NbTa$_{2}$ [Fd-3m, no. 227]
functional: PET-MAD-S 1.6 (machine-learned potential)
formation energy from the elements: 0.20 eV atom⁻¹

MgAg$_{2}$SiSe$_{4}$ [I-42m, no. 121]
functional: PBEsol
formation energy from the elements: -0.47 eV atom⁻¹

Ga5AsSb4 [Imm2]
functional: LDA
remark: doubtful: it includes the strain energy of another functional's geometry
formation energy from the elements: -0.14 eV atom⁻¹

ScSbSe [I4/mmm, no. 139]
functional: HSE06
formation energy from the elements: -1.16 eV atom⁻¹

CdZn2S3 [R3m]
functional: MACE-MPA-0 (machine-learned potential)
formation energy from the elements: -0.73 eV atom⁻¹

KInSiGeO6 [C2]
functional: MACE-MPA-0 (machine-learned potential)
formation energy from the elements: -2.20 eV atom⁻¹

Ga$_{4}$AlAs$_{5}$ [I-4m2, no. 119]
functional: PET-OMAD-S (machine-learned potential)
formation energy from the elements: -0.33 eV atom⁻¹

Cs2FeGeTe4 [I-42m]
functional: PET-OMat-S (machine-learned potential)
formation energy from the elements: -0.47 eV atom⁻¹

KIrS$_{2}$ [R3m, no. 160]
functional: PBEsol
formation energy from the elements: -0.77 eV atom⁻¹

Ti$_{8}$CN [Fm-3m, no. 225]
functional: PET-MAD-S 1.6 (machine-learned potential)
formation energy from the elements: -0.62 eV atom⁻¹

Li$_{2}$TeI$_{3}$Br$_{3}$ [Cm, no. 8]
functional: LDA
formation energy from the elements: -1.09 eV atom⁻¹

TiTaNbAl [F-43m, no. 216]
functional: RPA@r²SCAN
formation energy from the elements: -0.15 eV atom⁻¹

Cu2GeSSe2 [Cmc21]
functional: r²SCAN
formation energy from the elements: -0.32 eV atom⁻¹

NbWSiP [Imm2]
functional: HSE06
formation energy from the elements: -0.61 eV atom⁻¹

MgIn2Ru3Ir3Sn3 [Imm2]
functional: rMS-RPBEl
remark: doubtful: it includes the strain energy of another functional's geometry
formation energy from the elements: -0.15 eV atom⁻¹

Y3HfN4 [Cmmm]
functional: r²SCAN+rVV10
remark: doubtful: it includes the strain energy of another functional's geometry
formation energy from the elements: -2.12 eV atom⁻¹

SrGaSn$_{3}$ [I4mm, no. 107]
functional: PET-OMAD-S (machine-learned potential)
remark: doubtful: this method may have relaxed the cell to another structure than the given one
formation energy from the elements: -0.32 eV atom⁻¹

Sc$_{4}$Zn$_{3}$CdSn$_{4}$ [Imm2, no. 44]
functional: vdW-DF-C09
remark: doubtful: it includes the strain energy of another functional's geometry
formation energy from the elements: -0.43 eV atom⁻¹

LaRh2Zn3 [P6/mmm]
functional: HSE06
formation energy from the elements: -0.64 eV atom⁻¹

Ti3MoC3N [Amm2]
functional: r²SCAN+D3(BJ)-ATM+SOC
formation energy from the elements: -1.06 eV atom⁻¹

Cd$_{6}$TeSe$_{5}$ [Cm, no. 8]
functional: PET-OMat-S (machine-learned potential)
formation energy from the elements: -0.59 eV atom⁻¹

Ta4WC2N3 [P3m1]
functional: r²SCAN
formation energy from the elements: -0.88 eV atom⁻¹

ZrNbW$_{2}$N$_{2}$ [Amm2, no. 38]
functional: PBEsol
formation energy from the elements: -0.68 eV atom⁻¹

NaAg$_{2}$InCl$_{6}$ [R3, no. 146]
functional: WC
formation energy from the elements: -1.05 eV atom⁻¹